With DFT-HSE06, we obtain for the (11-20) face of NbTi2SiC4 [P3m1] (film 8.1 angstroms in thickness) a WF of 3.45 eV.
With r²SCAN+rVV10, we obtain for the (11-20) face of RuRhCoAl3 [P3m1] (film 4.1 angstroms in thickness) a WF of 4.83 eV.
Calculations on the (100) face of Zr2Rh2In [P4/mbm] (film 3.7 angstroms in thickness) with MGGAC yield a WF of 3.71 eV.
Calculations on the (11-20) surface of Sc3GeS2 [P-3m1] (3.7 Å film) with r²SCAN+SOC yield a WF of 3.55 eV.
Calculations on the (001) face of MoPt2 [Immm] (film 8.3 angstroms in thickness) with DFT-PBEsol yield a WF of 5.52 eV.
With DFT (LDA), we obtain for the (010) face of InBi [Pmmn] (film 16.9 angstroms in thickness) a WF of 4.11 eV.
With DFT-r2SCAN, we obtain for a (10-10)-oriented slab of MoVC2 (about 10 Å thick, with silicon in place of the outermost carbon) a WF of 4.92 eV.
Calculations on the (110) face of Ru5GeSi4 [P4/mmm] (film 4.1 angstroms in thickness) with DFT-r2SCAN yield a WF of 4.72 eV.
Calculations on the (10-10) surface of LaIr [P63/mmc] (11.5 Å film) with TM yield a WF of 2.17 eV.
Calculations on the (110) face of Ta5Mo [P4/mmm] (film 9.2 angstroms in thickness) with DFT-r2SCAN yield a WF of 4.83 eV.
With r²SCAN+SOC, we obtain for the (010) face of Hf4Zr2CN5 [C2/m] (film 14.5 angstroms in thickness) a WF of 3.08 eV.
Calculations on the (110) face of Ta8Sn [I4/mmm] (film 20.8 angstroms in thickness) with DFT-HSE06 yield a WF of 5.06 eV.
Calculations on a (10-10)-oriented slab of Sc3RhCu2 (slab thickness ca. 8 Å, Miller indices {211} in the underlying cubic lattice, Ni substitution at the outermost Cu positions) with DFT-r2SCAN yield a WF of 3.31 eV.
Calculations on a two-dimensional crystal of HfTiSSe3 [C2/m] (1-layer) with rVV10 yield a WF of 5.52 eV.
Calculations on the (100) face of PdAuAg [C2] (film 9.2 angstroms in thickness) with BEEF-vdW yield a WF of 5.10 eV.
With HISS, we obtain for the (100) face of BaFeSi3 [I4mm] (film 8.5 angstroms in thickness) (remark: doubtful) a WF of 3.14 eV.
With DFT-PBEsol, we obtain for the (10-10) surface of CaAg2Ga [R-3m] (7.8 Å film) a WF of 3.66 eV.
Calculations on the (11-20) surface of SrPtAl2 [R-3m] (8.6 Å film) with DFT-PBEsol yield a WF of 3.67 eV.
With PBEsol+D3(BJ), we obtain for the (110) face of InTeS [P2_1/c] (film 8.4 angstroms in thickness) a WF of 5.08 eV.
Calculations on the (11-20) face of Ti4CP2N [P-3m1] (film 7.8 angstroms in thickness) with DFT-PBEsol yield a WF of 4.04 eV.
Calculations on the (110) face of Ta5Nb4Pd [P4/mmm] (film 9.3 angstroms in thickness) with DFT-r2SCAN yield a WF of 4.63 eV.
Calculations on the (100) face of MoCr4 [I4/m] (film 16.1 angstroms in thickness) with DFT (LDA) yield a WF of 4.63 eV.
With BEEF-vdW, we obtain for a two-dimensional crystal of NbSe5 [Cmcm] (3L) (remark: doubtful) a WF of 4.54 eV.
With PBEsol+U+SOC, we obtain for a (10-10)-oriented slab of YZn2Ga (slab thickness of about 7 Å, indexed in the ordered cell, Y atoms nearest the surface replaced with Gd) a WF of 3.11 eV.
With DFT-r2SCAN, we obtain for the (11-20) surface of MnCuGa [P-6m2] (6.1 Å film) a WF of 4.57 eV.
With r²SCAN+SOC, we obtain for the (110) face of Ta3Mo2 [I4/mmm] (film 9.1 angstroms in thickness) a WF of 4.71 eV.
With DFT-r2SCAN, we obtain for the (110) face of Ti2CoPd [P4/mmm] (film 4.0 angstroms in thickness) (remark: doubtful) a WF of 4.08 eV.
Calculations on the (100) face of Hf3NiGe2 [Pnma] (film 15.9 angstroms in thickness) with DFT-PBEsol yield a WF of 4.30 eV.
With DFT-HSE06, we obtain for the (10-10) face of MgScPd4Ga2 [R-3m] (film 6.4 angstroms in thickness) a WF of 3.78 eV.
Calculations on the (010) face of Mn2Fe3Al3 [Immm] (film 5.9 angstroms in thickness) with DFT-r2SCAN (remark: doubtful) yield a WF of 4.75 eV.
With DFT-PBEsol, we obtain for the (001) surface of rock-salt GaTe [Fm-3m] (8.7 Å film) a WF of 4.74 eV.
With DFT-PBEsol, we obtain for a (0001)-oriented slab of NbAu4 (slab thickness ca. 12 Å, Miller indices {111} in the underlying cubic lattice, Ag substitution at the outermost Au positions) a WF of 4.51 eV.